Relaxed structures from a DFT study of Al(CH3CH(CH2)CH3)3 adsorbed on Al/Sc-terminated Al3Sc(111) precovered with 10.3 Sc per nm²

They can include metastable forms and reference structures, such as a clean host or a free molecule. Learned potentials proposed many of the starting structures, and made any amorphous part.

A slab (Al85C12H27Sc49), relaxed in rev-vdW-DF2 with the first 56 atoms held:
173
Lattice="15.3199 0 0 -7.66 13.2674 0 0 0 30" pbc="T T F"
Sc 0 0 6
Al 7.66 0 6
Al 2.736 0.948 6
Al 10.396 0.948 6
Sc 5.471 1.895 6
Al 13.131 1.895 6
Al 0.547 2.843 6
Al 8.207 2.843 6
Al 3.283 3.791 6
Sc 10.943 3.791 6
Al -1.641 4.738 6
Al 6.019 4.738 6
Sc 1.094 5.686 6
Al 8.754 5.686 6
Al -3.83 6.634 6
Al 3.83 6.634 6
Al -1.094 7.581 6
Sc 6.566 7.581 6
Al 1.641 8.529 6
Al 9.301 8.529 6
Sc -3.283 9.477 6
Al 4.377 9.477 6
Al -0.547 10.424 6
Al 7.113 10.424 6
Al -5.471 11.372 6
Sc 2.189 11.372 6
Al -2.736 12.32 6
Al 4.924 12.32 6
Al 6.019 0.316 8.364
Al 13.678 0.316 8.364
Al 1.094 1.264 8.364
Sc 8.754 1.264 8.364
Al 3.83 2.211 8.364
Al 11.49 2.211 8.364
Sc -1.094 3.159 8.364
Al 6.566 3.159 8.364
Al 1.641 4.107 8.364
Al 9.301 4.107 8.364
Sc 4.377 5.054 8.364
Al 12.037 5.054 8.364
Al -0.547 6.002 8.364
Al 7.113 6.002 8.364
Al 2.189 6.95 8.364
Sc 9.848 6.95 8.364
Al -2.736 7.897 8.364
Al 4.924 7.897 8.364
Sc 0 8.845 8.364
Al 7.66 8.845 8.364
Al -4.924 9.793 8.364
Al 2.736 9.793 8.364
Al -2.189 10.74 8.364
Sc 5.471 10.74 8.364
Al 0.547 11.688 8.364
Al 8.207 11.688 8.364
Sc -4.377 12.636 8.364
Al 3.283 12.636 8.364
Sc 12.021 0.633 10.73
Sc 2.191 2.529 10.74
Al 9.836 2.526 10.744
Al 12.592 3.473 10.744
Sc 7.668 4.432 10.735
Al 10.393 5.376 10.743
Sc -2.199 6.322 10.737
Al 5.468 6.315 10.743
Al 8.21 7.268 10.745
Al -4.379 8.21 10.744
Sc 3.292 8.228 10.733
Al -1.633 9.152 10.746
Al 1.095 10.098 10.744
Sc 8.757 10.098 10.734
Al -3.832 11.064 10.744
Al 3.845 11.062 10.746
Sc -1.084 11.99 10.729
Al 1.632 12.96 10.743
Al 4.405 0.64 10.76
Al -0.552 1.551 10.762
Al 7.097 1.583 10.788
Al 4.945 3.458 10.764
Al 0.003 4.448 10.755
Al 2.72 5.389 10.757
Al 0.553 7.256 10.78
Al 6.023 9.175 10.75
Al 6.577 12.018 10.792
Al -6.044 12.944 10.764
Al 2.781 0.833 12.987
Al 0.429 2.872 12.984
Al 3.361 3.889 13
Sc 2.19 11.376 13.05
Al 7.702 0.031 13.105
Al 10.346 0.957 13.104
Al 13.136 1.938 13.078
Al 8.227 2.803 13.107
Sc 10.931 3.794 13.06
Al -1.654 4.699 13.08
Al 5.987 4.765 13.079
Al 8.79 5.73 13.121
Al 3.855 6.615 13.075
Al 11.442 6.643 13.124
Al -1.068 7.63 13.108
Sc 6.57 7.585 13.069
Al 9.316 8.485 13.123
Al 1.602 8.553 13.108
Sc -3.282 9.469 13.066
Al 4.41 9.52 13.116
Al -0.527 10.377 13.107
Al 7.07 10.427 13.116
Al -5.432 11.386 13.078
Al -2.763 12.303 13.072
Al 4.93 12.275 13.106
Sc 1.088 5.691 13.291
Sc 0.004 0.008 13.38
Sc 5.471 1.894 13.355
Sc 2.18 2.519 15.088
Sc 12.072 0.654 15.429
Sc -1.042 3.146 15.427
Sc 7.606 4.407 15.438
Sc 4.365 5.061 15.431
Sc -2.124 6.285 15.445
Sc 3.284 8.168 15.445
Sc -1.117 12.031 15.429
Sc -4.361 12.668 15.419
Sc 8.745 1.272 15.485
Sc 9.856 6.957 15.524
Sc 0.017 8.825 15.491
Sc 8.776 10.188 15.45
Sc 5.492 10.767 15.492
Sc 10.952 3.797 16.015
Sc 6.58 7.611 16.032
Sc -3.262 9.477 16.028
Sc 2.201 11.375 15.99
Sc 1.329 5.081 16.549
Sc 0.541 0.554 16.711
Sc 4.728 2.071 16.666
Al 2.172 2.632 17.879
H 14.25 0.939 18.094
H 5.432 0.693 18.167
H 2.226 5.412 18.45
H 0.531 4.778 18.544
H 4.749 3.271 18.659
H 1.435 0.092 18.765
C 1.604 4.532 18.794
C 0.998 1.116 18.924
C 4.117 2.365 18.868
C -0.528 1.003 19.097
C 5.032 1.151 19.13
H -0.921 3.149 19.118
H -4.177 12.878 19.143
H 6.853 2.332 19.411
H 7.095 12.096 19.354
C -1.129 2.258 19.727
H 13.098 2.162 19.815
H 3.639 2.615 19.831
C -3.373 13.258 19.789
H 1.426 1.397 19.902
C 6.284 1.541 19.924
H 5.625 12.923 19.927
C 6.721 13.004 19.854
H -2.685 12.423 19.988
H 6.952 0.675 20.059
C 1.71 4.585 20.34
H 3.911 4.701 20.331
H 3.082 6.261 20.476
H 0.578 6.426 20.582
H 3.848 0.309 20.749
H -0.715 2.415 20.737
H 1.652 3.557 20.749
H -0.424 4.96 20.686
C 3.043 5.202 20.78
H 5.999 1.919 20.919
H 7.138 13.02 20.874
C 0.553 5.388 20.951
H 3.151 5.16 21.874
H 0.629 5.414 22.05

A slab (Al85C12H27Sc49), relaxed in rev-vdW-DF2 with the first 56 atoms held:
173
Lattice="15.3199 0 0 -7.66 13.2674 0 0 0 30" pbc="T T F"
Sc 0 0 6
Al 7.66 0 6
Al 2.736 0.948 6
Al 10.396 0.948 6
Sc 5.471 1.895 6
Al 13.131 1.895 6
Al 0.547 2.843 6
Al 8.207 2.843 6
Al 3.283 3.791 6
Sc 10.943 3.791 6
Al -1.641 4.738 6
Al 6.019 4.738 6
Sc 1.094 5.686 6
Al 8.754 5.686 6
Al -3.83 6.634 6
Al 3.83 6.634 6
Al -1.094 7.581 6
Sc 6.566 7.581 6
Al 1.641 8.529 6
Al 9.301 8.529 6
Sc -3.283 9.477 6
Al 4.377 9.477 6
Al -0.547 10.424 6
Al 7.113 10.424 6
Al -5.471 11.372 6
Sc 2.189 11.372 6
Al -2.736 12.32 6
Al 4.924 12.32 6
Al 6.019 0.316 8.364
Al 13.678 0.316 8.364
Al 1.094 1.264 8.364
Sc 8.754 1.264 8.364
Al 3.83 2.211 8.364
Al 11.49 2.211 8.364
Sc -1.094 3.159 8.364
Al 6.566 3.159 8.364
Al 1.641 4.107 8.364
Al 9.301 4.107 8.364
Sc 4.377 5.054 8.364
Al 12.037 5.054 8.364
Al -0.547 6.002 8.364
Al 7.113 6.002 8.364
Al 2.189 6.95 8.364
Sc 9.848 6.95 8.364
Al -2.736 7.897 8.364
Al 4.924 7.897 8.364
Sc 0 8.845 8.364
Al 7.66 8.845 8.364
Al -4.924 9.793 8.364
Al 2.736 9.793 8.364
Al -2.189 10.74 8.364
Sc 5.471 10.74 8.364
Al 0.547 11.688 8.364
Al 8.207 11.688 8.364
Sc -4.377 12.636 8.364
Al 3.283 12.636 8.364
Sc 12.021 0.633 10.739
Sc 2.185 2.543 10.706
Al 9.836 2.527 10.747
Al 12.591 3.466 10.743
Al -0.004 4.418 10.739
Sc 7.67 4.437 10.741
Al 2.75 5.374 10.748
Al 10.4 5.384 10.747
Sc -2.183 6.306 10.737
Al 8.217 7.265 10.744
Al 6.011 9.169 10.748
Al 1.092 10.097 10.745
Sc 8.743 10.098 10.705
Sc -1.076 12.002 10.702
Al 1.638 12.962 10.743
Al 4.401 0.658 10.757
Al -0.55 1.558 10.779
Al 7.094 1.596 10.789
Al 4.942 3.459 10.791
Al 5.466 6.309 10.755
Al 0.542 7.277 10.752
Al -4.355 8.225 10.789
Sc 3.284 8.213 10.756
Al -1.664 9.159 10.79
Al -3.817 11.025 10.758
Al 3.842 11.055 10.752
Al 6.57 12.024 10.783
Al -6.047 12.958 10.754
Al 2.74 0.93 12.978
Al -5.459 11.387 12.978
Al -2.751 12.326 12.975
Al 7.704 0.037 13.078
Al 10.341 0.96 13.112
Al 13.152 1.941 13.099
Al 8.233 2.808 13.108
Al 0.492 2.862 13.065
Al 3.313 3.842 13.075
Sc 10.946 3.793 13.057
Al -1.626 4.687 13.095
Al 5.975 4.761 13.114
Sc 1.092 5.684 13.064
Al 8.798 5.732 13.116
Al 3.846 6.589 13.135
Al 11.444 6.636 13.107
Al -1.052 7.614 13.105
Sc 6.568 7.583 13.069
Al 1.596 8.535 13.128
Al 9.313 8.48 13.072
Al 4.411 9.517 13.132
Al -0.519 10.383 13.071
Al 7.06 10.425 13.076
Sc 2.19 11.371 13.061
Al 4.926 12.271 13.107
Sc 15.313 0.002 13.375
Sc 5.474 1.898 13.43
Sc -3.277 9.479 13.451
Sc -4.372 12.631 15.188
Sc 12.054 0.64 15.426
Sc 2.2 2.475 15.355
Sc 7.662 4.425 15.43
Sc -2.181 6.315 15.415
Sc 8.804 10.154 15.372
Sc -1.165 12.025 15.37
Sc 8.697 1.257 15.485
Sc -1.056 3.13 15.472
Sc 4.375 4.969 15.498
Sc 9.879 7.037 15.49
Sc 3.285 8.223 15.48
Sc -0.063 8.896 15.479
Sc 5.55 10.787 15.493
Sc 10.942 3.803 16.002
Sc 1.104 5.702 16.017
Sc 6.574 7.584 16.026
Sc 2.201 11.384 16.01
Sc -6.989 13.15 16.684
Sc 4.935 1.336 16.779
Sc -3.568 10.167 16.813
Al -4.463 12.629 17.946
H 0.01 1.385 18.085
H 6.502 0.943 18.212
H -4.107 8.737 18.233
H -1.696 9.787 18.251
H 8.248 12.077 18.748
H 4.029 1.903 18.812
C -6.423 12.978 18.917
C 4.41 0.862 18.992
C 0.355 0.962 19.087
H 1.961 2.441 19.087
H -1.814 8.211 19.065
C -2.173 9.25 19.109
C -3.7 9.321 19.13
C -4.213 10.775 19.128
C 5.935 0.898 19.201
H -1.452 12.009 19.201
H -5.281 10.726 19.393
H 6.141 13.131 19.352
H 6.078 3.064 19.473
C 1.116 2.129 19.715
C 14.38 0.657 19.848
H 0.453 3 19.835
C -1.207 12.874 19.832
H 13.741 1.552 19.915
H -5.966 12.769 19.901
H -0.113 12.908 19.947
H 3.942 0.607 19.959
C 6.393 2.137 19.977
H -1.768 9.738 20.01
H -3.691 11.283 19.962
H 7.49 2.16 20.075
H -3.931 7.448 20.23
C -4.274 8.493 20.286
H 9.946 8.498 20.252
H 1.498 1.849 20.711
H -1.654 12.726 20.829
H 14.613 0.318 20.871
H 5.952 2.136 20.987
H -3.953 8.917 21.25

A slab (Al84Sc49), relaxed in rev-vdW-DF2 with the first 56 atoms held:
133
Lattice="15.3199 0 0 -7.66 13.2674 0 0 0 30" pbc="T T F"
Sc 0 0 6
Al 7.66 0 6
Al 2.736 0.948 6
Al 10.396 0.948 6
Sc 5.471 1.895 6
Al 13.131 1.895 6
Al 0.547 2.843 6
Al 8.207 2.843 6
Al 3.283 3.791 6
Sc 10.943 3.791 6
Al -1.641 4.738 6
Al 6.019 4.738 6
Sc 1.094 5.686 6
Al 8.754 5.686 6
Al -3.83 6.634 6
Al 3.83 6.634 6
Al -1.094 7.581 6
Sc 6.566 7.581 6
Al 1.641 8.529 6
Al 9.301 8.529 6
Sc -3.283 9.477 6
Al 4.377 9.477 6
Al -0.547 10.424 6
Al 7.113 10.424 6
Al -5.471 11.372 6
Sc 2.189 11.372 6
Al -2.736 12.32 6
Al 4.924 12.32 6
Al 6.019 0.316 8.364
Al 13.678 0.316 8.364
Al 1.094 1.264 8.364
Sc 8.754 1.264 8.364
Al 3.83 2.211 8.364
Al 11.49 2.211 8.364
Sc -1.094 3.159 8.364
Al 6.566 3.159 8.364
Al 1.641 4.107 8.364
Al 9.301 4.107 8.364
Sc 4.377 5.054 8.364
Al 12.037 5.054 8.364
Al -0.547 6.002 8.364
Al 7.113 6.002 8.364
Al 2.189 6.95 8.364
Sc 9.848 6.95 8.364
Al -2.736 7.897 8.364
Al 4.924 7.897 8.364
Sc 0 8.845 8.364
Al 7.66 8.845 8.364
Al -4.924 9.793 8.364
Al 2.736 9.793 8.364
Al -2.189 10.74 8.364
Sc 5.471 10.74 8.364
Al 0.547 11.688 8.364
Al 8.207 11.688 8.364
Sc -4.377 12.636 8.364
Al 3.283 12.636 8.364
Al 4.376 0.631 10.745
Sc 12.037 0.633 10.748
Al -0.547 1.582 10.745
Al 7.115 1.58 10.745
Sc 2.189 2.528 10.747
Al 9.848 2.526 10.744
Al 4.924 3.477 10.745
Al 12.587 3.476 10.746
Al -0.001 4.422 10.745
Sc 7.661 4.424 10.747
Al 2.738 5.371 10.745
Al 10.396 5.373 10.746
Sc -2.188 6.319 10.748
Al 5.471 6.317 10.745
Al 0.547 7.268 10.746
Al 8.209 7.266 10.745
Al -4.378 8.212 10.745
Sc 3.284 8.214 10.748
Al -1.639 9.161 10.746
Al 6.019 9.164 10.745
Al 1.094 10.108 10.744
Sc 8.755 10.11 10.748
Al -3.83 11.059 10.745
Al 3.832 11.056 10.745
Sc -1.094 12.005 10.748
Al 6.564 12.003 10.745
Al -6.016 12.952 10.746
Al 1.641 12.954 10.746
Sc -0.001 0 13.073
Al 7.698 0.044 13.107
Al 2.752 0.9 13.105
Al 10.343 0.957 13.106
Sc 5.471 1.895 13.073
Al 13.169 1.94 13.105
Al 8.223 2.795 13.103
Al 0.496 2.853 13.106
Al 3.322 3.835 13.105
Sc 10.943 3.79 13.075
Al -1.625 4.691 13.105
Al 5.968 4.748 13.107
Sc 1.095 5.686 13.075
Al 8.793 5.73 13.106
Al 3.847 6.585 13.104
Al 11.439 6.643 13.107
Al -1.057 7.625 13.107
Sc 6.567 7.581 13.073
Al 1.59 8.538 13.105
Al 9.318 8.482 13.104
Sc -3.284 9.477 13.074
Al 4.416 9.521 13.106
Al -0.532 10.376 13.104
Al 7.061 10.435 13.106
Al -5.433 11.418 13.105
Sc 2.188 11.37 13.073
Al -2.788 12.33 13.105
Al 4.94 12.271 13.105
Sc 12.043 0.64 15.441
Sc 2.195 2.535 15.441
Sc 7.667 4.43 15.441
Sc -2.182 6.326 15.445
Sc 3.29 8.22 15.441
Sc 8.761 10.117 15.441
Sc -1.087 12.012 15.441
Sc 8.763 1.276 15.498
Sc -1.087 3.167 15.498
Sc 4.381 5.063 15.498
Sc 9.855 6.96 15.498
Sc 0.01 8.856 15.498
Sc 5.48 10.75 15.499
Sc -4.367 12.643 15.498
Sc 0.011 0.012 16.036
Sc 5.482 1.908 16.035
Sc 10.958 3.812 16.037
Sc 1.093 5.698 16.037
Sc 6.576 7.594 16.036
Sc -3.265 9.48 16.036
Sc 2.2 11.385 16.036
